crystal, system, theory, remark, vacuum level on the side the polarization points toward minus that on the opposite side [eV]
isolated HfO2(011) slab of 5 cation layers cleaved from the bulk polar orthorhombic Pmn21 phase, "indexed on a 3.4 × 5.1 × 3.8 Å cell, with 1 × (OH⁻ added on the positive face and H⁺ added on the negative face) per 43 Å² cell, faces named by its polarization as cut", r²SCAN+rVV10, "not checked against measurements; the film left that phase as it relaxed, and what it became depends on the search; sensitive to the arrangement of H", -1.17
unsupported 8-cation-layer (011) slab cleaved from ferroelectric o-ZrO2 (Pca21), "polar axis along c, 3 HCl adsorbed on each surface per 38 Å² cell", LDA on r²SCAN+rVV10 geometries, not checked against measurements; it may have no barrier to the lower form; some molecules are loosely bound and turn easily; sensitive to the arrangement of H; only metastable, -1.06
unsupported 3-cation-layer (111) slab cleaved from ferroelectric o-Hf0.5Zr0.5O2 (Pca21), "Ps along c, interleaved Hf and Zr atomic layers, double-sided H2O adsorption, 4 per side per 45 Å² cell", PBEsol on r²SCAN+rVV10 geometries, not checked against measurements; some molecules are loosely bound and turn easily; sensitive to the arrangement of H, -2.26